First-principles data

The ligand transfer F* + HBr → Br* + HF, which hands Br to a top Sn atom (originally bonded to 5 O and 1 F) on rutile SnO$_2$(110) fluorinated to a coverage of 9.3 F atoms/nm² (1.29 nm² cell) was studied in r2SCAN+rVV10 (remark: sensitive to the slab's thickness), where its length of the newly formed Br-Sn bond in the product equals 2.46 Å.